DFT results

DFT (PBEsol) run on Nb4N5 (I4/m), +0.75% uniaxial strain along [100] finished: lowest zone-centre optic mode frequency (negative when imaginary) = 133.5 cm^-1
AM05 run on WAg5 (R32) finished: lowest zone-centre optic mode frequency (negative when imaginary) = 69.08 cm^-1
DFT (PBEsol) run on PtRb2Se2 (Immm, no. 71), (100) biaxial strain, ε = +3.6% finished: lowest zone-centre optic mode frequency (negative when imaginary) = 44.47 cm^-1, mean electronic dielectric constant ε_∞ = 5.902, mean long-wavelength refractive index = 2.429
r2SCAN meta-GGA run on Pt2MgSi2 (C2/m, no. 12) finished: lowest zone-centre optic mode frequency (negative when imaginary) = 100.3 cm^-1